formula, space group, case, theory, result
HfSnSe2Te2, C2/m, +1% isotropic strain within the (100) plane, rVV10, longest distance from Sn to its first shell of neighbours 3.027 Å; strain normal to the (100) plane -1.116 %
SnS, Cmc21, at 4 gigapascals, r2SCAN+rVV10, longest distance from Sn to its first shell of neighbours 2.674 Å; change in volume -9.667 %
CsSnF2Br, Cm, uniaxially strained by -0.75% along [010], DFT-PBEsol, longest distance from Sn to its first shell of neighbours 2.062 Å; mean transverse strain 0.137 %
SnPbGe2, Pmc21, +1.6% isotropic strain within the (001) plane, DFT-r2SCAN, longest distance from Sn to its first shell of neighbours 2.696 Å; strain normal to the (001) plane -0.571 %
HfSnO4, Cmmm, at 9 gigapascals, DFT-r2SCAN, longest distance from Sn to its first shell of neighbours 2.057 Å; change in volume -3.710 %
HfSn2, Cmcm, -1.5% isotropic strain within the (001) plane, DFT-r2SCAN, longest distance from Sn to its first shell of neighbours 3.556 Å; strain normal to the (001) plane 1.447 %
Sn2Si3C3, Pm, +0.5% biaxial strain in the (100) plane, DFT-r2SCAN, longest distance from Sn to its first shell of neighbours 3.371 Å; strain normal to the (100) plane -0.326 %
SnTe, Pnma, at 4 gigapascals, r2SCAN+rVV10, longest distance from Sn to its first shell of neighbours 2.983 Å; change in volume -11.06 %
ordered Sn0.25Ge0.75S, Pm, +2.4% isotropic strain within the (001) plane, r2SCAN+rVV10, longest distance from Sn to its first shell of neighbours 2.642 Å; strain normal to the (001) plane -1.446 %
Cu10SnGe, C2/m, at 1.5 GPa, DFT-r2SCAN, longest distance from Sn to its first shell of neighbours 2.686 Å; change in volume -1.014 %
HfSn2PtS8, C2/m, +3% isotropic strain within the (100) plane, DFT-HSE06, longest distance from Sn to its first shell of neighbours 2.619 Å; strain normal to the (100) plane -2.592 %
ordered Sn0.5Ge0.5, Pmma, at 4 gigapascals, DFT-r2SCAN, longest distance from Sn to its first shell of neighbours 2.731 Å; change in volume -6.258 %
SnBr2, C2/m, uniaxially strained by -0.75% along [100], r2SCAN+rVV10, longest distance from Sn to its first shell of neighbours 3.040 Å
ordered LaSn0.25Ge0.75, Cm, -3% isotropic strain within the (010) plane, DFT-r2SCAN, longest distance from Sn to its first shell of neighbours 2.864 Å; strain normal to the (010) plane 2.424 %
MgSnO3, P21/m, -0.8% uniaxial strain along [010], DFT-HSE06, longest distance from Sn to its first shell of neighbours 2.162 Å; mean transverse strain 0.218 %
Ca2SnTe3, Immm, -1% uniaxial strain along [010], DFT-r2SCAN, longest distance from Sn to its first shell of neighbours 3.212 Å; mean transverse strain 0.109 %
ordered Sn0.25Si0.75, Pmmn, -0.75% isotropic strain within the (010) plane, DFT-HSE06, longest distance from Sn to its first shell of neighbours 2.597 Å; strain normal to the (010) plane 0.402 %
PbSnSSe, P2/m, uniaxially strained by -0.5% along [100], DFT-r2SCAN, longest distance from Sn to its first shell of neighbours 2.967 Å; mean transverse strain 0.178 %
ordered Sn0.5Ge0.5O2, Pmmm, uniaxially strained by +3% along [100], DFT-HSE06, longest distance from Sn to its first shell of neighbours 2.057 Å; mean transverse strain -1.062 %
SnSTe, C2/m, -1.6% isotropic strain within the (100) plane, r2SCAN+rVV10, longest distance from Sn to its first shell of neighbours 2.894 Å; strain normal to the (100) plane 1.630 %
SnGe7Si4, P1, +1.6% isotropic strain within the (001) plane, DFT-r2SCAN, longest distance from Sn to its first shell of neighbours 2.636 Å; strain normal to the (001) plane -0.565 %
Sn2GePb5, Pm, +3% biaxial strain in the (001) plane, DFT-PBEsol, longest distance from Sn to its first shell of neighbours 3.004 Å; strain normal to the (001) plane -2.393 %
SnSi2, Imma, at 0.5 gigapascals, DFT-r2SCAN, longest distance from Sn to its first shell of neighbours 2.749 Å; change in volume -0.687 %
Si2CSn, Fmm2, -1.5% isotropic strain within the (010) plane, DFT-r2SCAN, longest distance from Sn to its first shell of neighbours 2.196 Å; strain normal to the (010) plane 0.872 %